* vacuum-separated Hf₀.₅Zr₀.₅O₂ (110) slab containing 6 cation planes and constructed from the tetragonal structure (space group P42/nmc), 1 H₂O adsorbed on each side of the slab per 26 Å² cell, Hf and Zr on alternating planes, indexed to a 3.6 × 3.6 × 5.2 Å bulk cell: HSE06 on r2SCAN+rVV10 geometries (remark: not checked against measurements; the bare film is only metastable; it may have no barrier to the lower form; sensitive to the arrangement of H; only metastable) ionisation potential shift relative to the clean slab (measured from the bulk valence band maximum, averaged over the two faces) -0.98 eV
* a free-standing (111) film of 5 cation layers cut from cubic (fluorite, Fm-3m) CeO2, with 3 NH3 taken up on each face per 51 Å² cell: one-shot HSE06 on r2SCAN+rVV10 orbitals and geometries (remark: not checked against measurements; some molecules are loosely bound and turn easily; sensitive to the arrangement of H) ionisation potential shift relative to the clean slab (measured from the bulk valence band maximum, averaged over the two faces) -1.43 eV
* slab model of the orthorhombic Pca21 ZrO₂ (011) surface (free-standing, 8 cation layers), P along c, adsorption of 1 OH⁻ on the P+ surface and 1 H⁺ on the P− surface per 38 Å²: HSE06 on r2SCAN+rVV10 geometries (remark: not checked against measurements; the bare film is only metastable; sensitive to the arrangement of H) ionisation potential shift relative to the clean slab (measured from the bulk valence band maximum, averaged over the two faces) 0.54 eV
* antipolar o-HfO₂ (100) film (Pbca, freestanding, 6 cation layers thick), planes indexed using lattice constants 10.0, 5.2, 5.0 Å, after adsorption of 2 H₂O on each face of the 26 Å² cell: HSE06 on r2SCAN+rVV10 geometries (remark: not checked against measurements; the bare film is only metastable; sensitive to the arrangement of H) ionisation potential shift relative to the clean slab (measured from the bulk valence band maximum, averaged over the two faces) -0.56 eV
* a free-standing (001) film of 10 cation layers cut from rutile (P42/mnm) TiO2, 2×2 cell, with 8 HF taken up on each face per 84 Å² cell: one-shot HSE06 on r2SCAN+rVV10 orbitals and geometries (remark: not checked against measurements; sensitive to the arrangement of H) ionisation potential shift relative to the clean slab (measured from the bulk valence band maximum, averaged over the two faces) 1.71 eV